Simulation summary

Crystal & Space group & Method & Remark & Result \\
\hline
MgHgSe2 & P3m1, No. 156 & r2SCAN+rVV10 & - & electron effective mass 0.09 m₀ \\
C22H28Br2N4O2PtS2 & P-1, No. 2 & r2SCAN+rVV10 & - & number of electrons in occupied 4p states per Br atom 5.4; mean energy of the filled bromine 4p states measured from the valence band edge -1.89 eV \\
Cs2Pa3IrO12 & C2/m & hybrid DFT (HSE06) & - & maximum absolute local magnetic moment on Ir (atomic-sphere integration) 0.76 μ_B; maximum absolute local magnetic moment on O (atomic-sphere integration) 0.12 μ_B \\
MgZn7Se8 & F-43m, No. 216 & DFT (r2SCAN) & - & number of electrons in occupied 3d states per Zn atom 10; mean energy of the filled zinc 3d states measured from the valence band edge -6.29 eV; number of electrons in occupied 4p states per Se atom 5.2; mean energy of the filled selenium 4p states measured from the valence band edge -2.31 eV \\
C20H17NO & P-1, No. 2 & r2SCAN+rVV10 & - & number of electrons in occupied 2p states per C atom 2.8; mean energy of the filled carbon 2p states measured from the valence band edge -4.42 eV; number of electrons in occupied 1s states per H atom 0.7; mean energy of the filled hydrogen 1s states measured from the valence band edge -5.13 eV; number of electrons in occupied 2p states per O atom 4.6; mean energy of the filled oxygen 2p states measured from the valence band edge -2.96 eV \\
MgSnSi2O6 & C2/c & DFT (r2SCAN) & - & number of electrons in occupied 2p states per O atom 5.2; mean energy of the filled oxygen 2p states measured from the valence band edge -4.11 eV \\
AuSe3 & Pnma, No. 62 & r2SCAN+rVV10 & - & bare intraband plasma frequency ħω_p 2.22 eV; lowest principal unscreened plasma frequency 1.09 eV; energy of the lowest plasmon mode 16.40 eV; solar absorptivity of the opaque material 66 %; T_vis of a 10 nm film 48 %; width of the hyperbolic region 0.04 eV \\
V4WRh & C2/m & DFT (r2SCAN) & - & B_0 238 GPa \\
CdAl4O7 & C2/c, No. 15 & hybrid DFT (HSE06) & - & theoretical band gap 4.92 eV \\
VCo3In2 & P4/mmm & DFT (r2SCAN) & - & mean local plus induced spin moment per V atom 0.23 μ_B \\
Ba2Pd6InSb & R-3m, No. 166 & DFT (r2SCAN) & - & plasma frequency 1.30 eV; root-mean-square Fermi velocity 2.71 ×10⁵ m/s; ρ_0 × λ 107 ×10⁻¹⁶ Ω m²; minimum unscreened plasma frequency 0.98 eV; largest principal value of ω_p 1.44 eV; ρλ product along the best axis 95.2 ×10⁻¹⁶ Ω m² \\
RbHgBrF2 & P21/m & r2SCAN+rVV10 & - & ΔH_f -1.82 eV/atom \\
Sr3CoIrO6 & C2/c, No. 15 & r2SCAN+U & - & electron effective mass 22.00 m₀ \\
HfMn5Al7 & Imm2 & DFT (r2SCAN) & - & product of resistivity and electron mean free path along the least favourable axis 39.4 ×10⁻¹⁶ Ω m² \\
Nb3VW4 & P4/mmm, No. 123 & DFT (r2SCAN) & - & ΔH_f -0.02 eV/atom \\
Ba5V5O14 & C2 & r2SCAN+U & - & electron effective mass 9.60 m₀ \\
ScGaGe2 & I4/mmm, No. 139 & DFT (r2SCAN) & - & CIELAB lightness L* 87; CIELAB a* 0.00; CIE b* -2; C* value in CIELAB color space 2 \\
CuAuGe & P4/nmm, No. 129 & DFT (r2SCAN) & - & plasma frequency 7.93 eV; root-mean-square Fermi velocity 10.7 ×10⁵ m/s; ρ_0 × λ 8.67 ×10⁻¹⁶ Ω m²; minimum unscreened plasma frequency 7.26 eV; largest principal value of ω_p 8.25 eV; ρλ product along the best axis 8.11 ×10⁻¹⁶ Ω m² \\
AuTaF6 & R-3 & r2SCAN shifted to the HSE06 gap & - & static refractive index n(0) 1.61; ε_inf 2.58; RI at 589 nm 1.63; double refraction at long wavelengths 0.040; birefringence Δn at 589 nm 0.048; Abbe number V_d 34 \\
La2IrIn & Cmcm, No. 63 & DFT (r2SCAN) & - & atomic volume 29.1 Å^3/atom \\
Na2PdO3 & C2/m & DFT (r2SCAN) & - & number of electrons in occupied 4d states per Pd atom 7.9; mean energy of the filled palladium 4d states measured from the valence band edge -3.66 eV; number of electrons in occupied 2p states per O atom 5.0; mean energy of the filled oxygen 2p states measured from the valence band edge -2.62 eV \\
ScZrNi4In2 & P-6m2, No. 187 & DFT (r2SCAN) & - & average partial charge on scandium by Bader partitioning 1.57 e; average partial charge on zirconium by Bader partitioning 1.59 e; average partial charge on nickel by Bader partitioning -0.81 e; average partial charge on indium by Bader partitioning 0.05 e \\
C22H24N4NiO8 & P-1, No. 2 & r2SCAN+rVV10 & - & m(Ni) 1.68 μ_B \\
BaSrPd2 & Amm2 & DFT (r2SCAN) & - & ΔH_f -0.59 eV/atom \\
Sc5Ga2Al & I4/mcm, No. 140 & DFT (r2SCAN) & metallic, and in good metals electrons carry most of the heat & B/G ratio 1.57; speed of longitudinal sound waves 5.97 km s⁻¹; sound velocity v_T (shear mode) 3.50 km s⁻¹; average speed of sound 3.88 km s⁻¹; Debye temperature 417 K; minimal lattice thermal conductivity (k_min) 0.94 W m⁻¹ K⁻¹ \\
TaRh8 & I4/mmm, No. 139 & DFT (r2SCAN) & - & absorption cross section per particle volume (C_abs/V) for a small sphere immersed in water, 400 to 700 nm 9.0 μm²/μm³; absorption cross section per particle volume (C_abs/V) for a small sphere immersed in water, 700 to 1350 nm 2.1 μm²/μm³ \\
MnNi2AuN & P4/mmm & DFT (r2SCAN) & - & EFG V_zz (Mn) -7.90 ×10²¹ V/m²; (V_xx − V_yy)/V_zz at the Mn site 0.01; absolute value of eQV_zz/h at the manganese nucleus 63.0 MHz; position of the highest-frequency peak in the manganese NQR spectrum 18.9 MHz; EFG V_zz (Ni) 3.87 ×10²¹ V/m²; (V_xx − V_yy)/V_zz at the Ni site 0.15 \\
AlSnAsO6 & P-31c, No. 163 & r2SCAN + spin-orbit coupling & - & bandgap (r2SCAN, SOC included) 2.60 eV \\
La5PdTe4 & I4/mmm, No. 139 & r2SCAN+rVV10 & - & absorption cross section per particle volume (C_abs/V) for a small sphere immersed in water, 400 to 700 nm 14 μm²/μm³; absorption cross section per particle volume (C_abs/V) for a small sphere immersed in water, 700 to 1350 nm 18 μm²/μm³ \\
KPI3 & P-1, No. 2 & r2SCAN+rVV10 & - & average partial charge on potassium by Bader partitioning 0.83 e; average partial charge on phosphorus by Bader partitioning 0.19 e; average partial charge on iodine by Bader partitioning -0.34 e \\
Dy2Al3Ge4 & Cmce, No. 64 & DFT (r2SCAN) & - & absorption cross section per particle volume (C_abs/V) for a small sphere immersed in water, 400 to 700 nm 9.1 μm²/μm³; absorption cross section per particle volume (C_abs/V) for a small sphere immersed in water, 700 to 1350 nm 2.9 μm²/μm³ \\
La2YAs2 & P4/mbm, No. 127 & r2SCAN+rVV10 & - & ΔH_f -1.44 eV/atom \\